Simulation summary

## Sr2AlNbO6 [P4/mmm], +2% uniaxial strain along [001]
DFT-HSE06 results
computed smallest direct gap: 2.608 eV
energy relative to the unstrained cell: 3.096 meV/atom
uniaxial stress, positive in tension: 4.236 GPa

## GeMoSi2Ti4 [No. 44]
DFT-r2SCAN results
energy of formation: -0.4 eV per atom

## Hf5ZrSe3 [R3]
MACE-MPA-0 (machine-learned potential) results
volume: 21 Å³ per atom

## Ni4Sc3Zn2 [No. 12]
PET-OMat-S (machine-learned potential) results
shear modulus (Hill average): 38.01 GPa
Young's modulus (Hill average): 101.7 GPa
Poisson's ratio (Hill average): 0.338
longitudinal speed of sound in a polycrystal: 5.025 km/s
transverse speed of sound in a polycrystal: 2.485 km/s
elastic Debye temperature: 336.7 K